First-principles data

Pb₂U (Cmmm) by r²SCAN+SOC -> magnetic moment per atom 0.94 μ_B/atom